Computed values

Task: estimate the PET-OMat-S (machine-learned potential) result for intermetallic Ta₄W₅ in P-3m1, #164.
Answer: elastic constant C44 84.10 GPa, Poisson's ratio (Hill average) 0.351, longitudinal speed of sound in a polycrystal 4.424 km/s, transverse speed of sound in a polycrystal 2.119 km/s and elastic Debye temperature 276.0 K